First-principles data

r2SCAN+rVV10 predicts that the band of the umbrella of CH3 bonded to N (4 modes per cell) at the reacting site before the step O-Hf(C5H5)(NMe2)2* → O-HfH(C5H5)(NMe2)* + MeN=CH2 (earlier: HfCp(NMe2)3 binds at O-H and loses NMe2 as HNMe2) on low-cristobalite SiO₂(101) (single-silanol coverage: 4.9 nm⁻²) (cell area 1.6 nm²) (remark: not checked against measurements) has an infrared intensity (per cell, field normal to the surface) of 0.3 km/mol.

r2SCAN+rVV10 predicts that N₂O(ads) on a-Al₂O₃, OH site density 7.2 /nm² (0.90 intact molecules per nm²) (remark: one small patch, and a learned potential made the glass; the surface is metastable, as it has a lower form) has a deformation energy of the surface of 0.02 eV, a deformation energy of the adsorbate of 0.00 eV, an interaction energy of the deformed adsorbate and surface of -0.51 eV, a nonlocal dispersion term of the adsorption energy of -0.20 eV, a zero-point energy change on adsorption of 0.03 eV and a highest harmonic wavenumber of the adsorbate of 2362 cm-1.

r2SCAN+rVV10 gives the etch step *MoOCl3 + *Cl → MoOCl4(g) (the Mo is an adatom, and takes Cl from the terrace) on Mo(110) with its terrace covered by 5.4 Cl per nm² (1.12 nm² surface cell) (remark: the saddle may be that of another motion) a Mo-Cl distance at the transition state (a bond that the reaction forms) of 2.81 Å, a Mo-Cl distance at the transition state (a bond that the reaction breaks, shortest of 3) of 2.43 Å, a Mo-Cl distance at the transition state (a bond that the reaction breaks, longest of 3) of 4.42 Å and a lower bound on the transition state's imaginary frequency of 22 cm-1.

rev-vdW-DF2//r2SCAN+rVV10 gives the reaction O(surface) + Br2(g) → 2 Br(surface) + 1/2 O2(g) on Br-substituted a-HfO₂ (initially bare, 0.8 O nm⁻² replaced, 2 Br for each) (1.20 nm² surface cell) (remark: not checked against measurements; one patch of a glass that a learned potential made) a mean reaction energy (from zero up to this coverage) of -0.96 eV.